Computed values

According to PBEsol, the (100) facet of MoPd7 (I4/mmm, No. 139) (3.9 Å thick film) has a mean density of states in a window of roughly ±0.2 eV centred on EF of 0.948 states/eV per atom. According to r2SCAN, BaMgPdAl (R3m, No. 160) has a mean density of states in a window of roughly ±0.2 eV centred on EF of 0.711 states/eV per atom and a mean carrier speed at the Fermi energy of 4.641 10⁵ m/s. According to PBEsol, BaMg2AgGa (I4mm, No. 107) has a mean density of states in a window of roughly ±0.2 eV centred on EF of 0.851 states/eV per atom, an elastic constant C11 of 41.81 GPa, an elastic constant C12 of 41.91 GPa, an elastic constant C13 of 38.98 GPa, an elastic constant C33 of 39.96 GPa and an elastic constant C44 of 18.20 GPa. According to HSE06, a slab model of the (110) surface of Ta3Ag2 (about 7 Å thick, with copper in place of the outermost silver) has a mean density of states in a window of roughly ±0.2 eV centred on EF of 0.467 states/eV per atom. According to WC, the (110) surface of Pt5Cu (C2/m) (8.0 Å film) has a mean density of states in a window of roughly ±0.2 eV centred on EF of 1.468 states/eV per atom. At the PBEsol level, the (0001) facet of SnGe (P63/mmc, No. 194) (H-passivated thin film, t = 21.2 Å) shows a mean density of states in a window of roughly ±0.2 eV centred on EF of 0.027 states/eV per atom. At the PBEsol level, the (111) facet of TbB6 (Pm-3m, No. 221) (7.1 Å thick film) (remark: doubtful) shows a mean density of states in a window of roughly ±0.2 eV centred on EF of 0.963 states/eV per atom. At the PBEsol level, a slab model of the (010) surface of Nb3MoRu2 (roughly 13 Å in thickness, a {110} face of the cubic parent, outermost ruthenium substituted with iridium) shows a mean density of states in a window of roughly ±0.2 eV centred on EF of 0.650 states/eV per atom. At the HSE06 level, the (100) facet of Y5Bi4Te (I4/m, No. 87) (9.8 Å thick film) (remark: doubtful) shows a mean density of states in a window of roughly ±0.2 eV centred on EF of 0.302 states/eV per atom. At the PBEsol level, the (110) facet of CoPdNi2 (P4/mmm, No. 123) (9.1 Å thick film) shows a mean density of states in a window of roughly ±0.2 eV centred on EF of 1.262 states/eV per atom, a spin polarisation of the electronic states near the Fermi level of -70.83 % and a largest on-site spin moment of 1.943 μ_B. At the r2SCAN+SOC level, the (110) facet of LuPo (Fm-3m, No. 225) (10.9 Å thick film) shows a mean density of states in a window of roughly ±0.2 eV centred on EF of 0.881 states/eV per atom. At the HSE06 level, the (11-20) surface of IrB3 (P-6m2) (8.7 Å film) shows a mean density of states in a window of roughly ±0.2 eV centred on EF of 0.276 states/eV per atom. According to TM, a slab model of the (100) surface of Au4Ag5In (thickness ≈ 7 Å, indices referred to the ordered cell, Li substituted for the outermost Ag) (remark: doubtful) has a mean density of states in a window of roughly ±0.2 eV centred on EF of 0.248 states/eV per atom. At the r2SCAN level, a (111) film of VPd3 (about 11 Å thick, with Pt for the outermost Pd) shows a mean density of states in a window of roughly ±0.2 eV centred on EF of 0.974 states/eV per atom, a spin polarisation of the electronic states near the Fermi level of 40.28 % and a largest on-site spin moment of 1.950 μ_B. At the HSEsol level, the (100) facet of CaMg2Zn9 (C2/m, No. 12) (12.7 Å thick film) shows a mean density of states in a window of roughly ±0.2 eV centred on EF of 0.263 states/eV per atom. According to r2SCAN+SOC, the (100) facet of TiTaSb (I4/mmm, No. 139) (8.0 Å thick film) has a mean density of states in a window of roughly ±0.2 eV centred on EF of 0.793 states/eV per atom. According to r2SCAN+D3(BJ), Ag2RhBr6 (P-31m, No. 162) has a mean density of states in a window of roughly ±0.2 eV centred on EF of 0.943 states/eV per atom. At the PBEsol level, the (11-20) facet of MoMnGaC (P-3m1, No. 164) (5.9 Å thick film) shows a mean density of states in a window of roughly ±0.2 eV centred on EF of 0.691 states/eV per atom, a spin polarisation of the electronic states near the Fermi level of -5.85 % and a largest on-site spin moment of 2.358 μ_B. At the mBEEF level, a slab model of the (0001) surface of Mn3Fe (~12 Å slab cut parallel to {0001} of the hexagonal parent structure, with Sn occupying the outermost Fe sites) shows a mean density of states in a window of roughly ±0.2 eV centred on EF of 1.081 states/eV per atom. At the vdW-DF3-opt2 level, the (001) facet of Ti3Zn2N (P4132, No. 213) (10.1 Å thick film) shows a mean density of states in a window of roughly ±0.2 eV centred on EF of 1.077 states/eV per atom. According to rev-vdW-DF2, the (100) facet of ZrGaSe (P4/nmm, No. 129) (9.1 Å thick film) has a mean density of states in a window of roughly ±0.2 eV centred on EF of 0.672 states/eV per atom. According to OFR2, a sheet of NbCoTe2 (Cmce) (2 layers) has a mean density of states in a window of roughly ±0.2 eV centred on EF of 0.809 states/eV per atom. According to v2-sregTM, the (100) surface of ZrRuPdGa (I-4m2) (8.4 Å film) has a mean density of states in a window of roughly ±0.2 eV centred on EF of 0.567 states/eV per atom. According to PBEsol, the (010) facet of Si3C2Ge (Cm, No. 8) (4.7 Å thick film) has a mean density of states in a window of roughly ±0.2 eV centred on EF of 0.359 states/eV per atom. At the HSE06 level, a slab model of the (110) surface of Au8Sb (about 13 Å thick, with copper in place of the outermost gold) shows a mean density of states in a window of roughly ±0.2 eV centred on EF of 0.277 states/eV per atom. According to r2SCAN, the (001) facet of ZrNiGe (Pnma, No. 62) (3.6 Å thick film) has a mean density of states in a window of roughly ±0.2 eV centred on EF of 0.842 states/eV per atom. According to MS1, the (010) facet of Ag2In (Pnma, No. 62) (8.4 Å thick film) (remark: doubtful) has a mean density of states in a window of roughly ±0.2 eV centred on EF of 0.305 states/eV per atom. According to HSE06, the (010) facet of Ru3Pt2Ag (Cm, No. 8) (8.1 Å thick film) has a mean density of states in a window of roughly ±0.2 eV centred on EF of 0.805 states/eV per atom. At the optB88-vdW level, the (10-10) facet of MgScGa (P63/mmc, No. 194) (16.4 Å thick film) shows a mean density of states in a window of roughly ±0.2 eV centred on EF of 0.696 states/eV per atom. At the MVS level, the (11-20) facet of Ir3Zn (P-6m2, No. 187) (8.2 Å thick film) shows a mean density of states in a window of roughly ±0.2 eV centred on EF of 0.831 states/eV per atom. At the rev-vdW-DF2 level, a slab model of the (10-11) surface of PtAg2 (roughly 11 Å in thickness, a {511} face of the cubic parent, outermost silver substituted with gold) shows a mean density of states in a window of roughly ±0.2 eV centred on EF of 0.397 states/eV per atom. According to HSE06, the (010) facet of PtAl3 (Pnma, No. 62) (11.5 Å thick film) has a mean density of states in a window of roughly ±0.2 eV centred on EF of 0.220 states/eV per atom.